First-principles data

crystal; space group; method; calculated band gap E_g [eV]
AlB5N6; R3; mBJ; 6.76
Mg3ZnO4; P-6m2; HSE; 4.13